* spinel Y<sub>2</sub>ZnSe<sub>4</sub>, zinc antisite on the yttrium site, in the growth that favours it most: r2SCAN+rVV10 with HSE06 band edges formation energy (charge +1, Fermi level at VBM) 1.66 eV, formation energy (charge 0, Fermi level at VBM) 1.70 eV, formation energy (charge -1, Fermi level at VBM) 2.12 eV
* Gd2BiO2 [I4/mmm], dilute Cu solute: DFT-r2SCAN (remark: it replaces Bi; with a chemical potential of -1.4 eV for the replaced atom) dissolution energy from the elemental solute 0.64 eV
* anti-Ruddlesden–Popper Ca<sub>4</sub>Bi<sub>2</sub>O, bismuth antisite on the oxygen site: r2SCAN+rVV10 with HSE06 band edges (0/−1) CTL above the VBM 1.04 eV, (0/−1) CTL below the CBM 0.39 eV
* ferroelectric lithium niobate [R3c, no. 161], cobalt substituting for lithium, in the growth that favours it most: r2SCAN with HSE06 band edges (remark: further charges may be stable) formation energy (charge +4, Fermi level at VBM) -8.43 eV, formation energy (charge +3, Fermi level at VBM) -7.47 eV, formation energy (charge +2, Fermi level at VBM) -5.99 eV, formation energy (charge +1, Fermi level at VBM) -3.28 eV, formation energy (charge 0, Fermi level at VBM) 0.58 eV
* cubic scandium oxide [Ia-3, no. 206], vacancy on the scandium sublattice, site 8a at 0 0 0, in the growth that favours it most: r2SCAN with HSE06 band edges E<sub>form</sub> (E<sub>F</sub> at midgap) 2.12 eV
* sulvanite Cu<sub>3</sub>VS<sub>4</sub>, vacancy on the vanadium sublattice: DFT-HSE06 (remark: further charges may be stable) (0/−1) CTL above the VBM 0.75 eV, (0/−1) CTL below the CBM 1.28 eV, (−1/−2) CTL above the VBM 1.53 eV, (−1/−2) CTL below the CBM 0.51 eV
* Ca<sub>3</sub>AlP<sub>3</sub> [Pnma, no. 62], interstitial hydrogen atom: DFT-HSE06 (+1/−1) CTL above the VBM 1.17 eV, (+1/−1) CTL below the CBM 0.39 eV
* Mg<sub>2</sub>TeSe [Cm, no. 8], bromine substituting for selenium, site 2a at 0.93 0 0.29: DFT-HSE06 (+1/0) CTL above the VBM 2.95 eV, (+1/0) CTL below the CBM 0.06 eV, (0/−1) CTL above the VBM 3.01 eV, (0/−1) CTL below the CBM 0.00 eV
* Mg<sub>2</sub>Ni<sub>3</sub>Rh [R-3m, no. 166], (01-12) face, outermost layer 2 Ni, subsurface Mg and, on the other side, outermost layer Mg, subsurface NiRh: DFT-r2SCAN average surface energy 1.80 J/m², isotropic part of the mean tensile surface stress 1.6 N/m
* orthorhombic iron disulfide, oxygen substituting for sulfur, in the growth that favours it most: r2SCAN with HSE06 band edges formation energy (charge +1, Fermi level at VBM) 1.50 eV, formation energy (charge 0, Fermi level at VBM) 1.89 eV, formation energy (charge -1, Fermi level at VBM) 3.63 eV, formation energy (charge -2, Fermi level at VBM) 5.64 eV
* Mg<sub>2</sub>SnGeP<sub>4</sub> [I-4, no. 82], vacancy on the phosphorus sublattice: r2SCAN with HSE06 band edges unpaired electron count at charge +1 0.00, unpaired electron count at charge 0 1, unpaired electron count at charge -1 0.00
* CoSO<sub>4</sub> (cobalt sulfate) [Pnma, no. 62], (100) face, outermost layer O, subsurface S and 3 O: r2SCAN+U outward displacement of the outermost O atoms relative to the slab centre -0.05 Å